PtPd5 (space group P-6m2), (11-20) surface, 5.4 Å film; PET-OMAD-S (machine-learned potential); surface formation energy: 1.90 J/m²